DFT results

[TASK on r²SCAN+rVV10 geometries] P-3m1 HfS₂ doped with 1.7×10^21 cm^-3 V on Hf sites (11.1% substitution), bulk layered crystal, periodic array of neutral dopants, at the undoped r2SCAN+rVV10 lattice, no spin-orbit coupling (remark: not checked against measurements): CBM weight on V = 38 %, conduction-band-edge spin splitting ΔEc (minority − majority) = -0.340 eV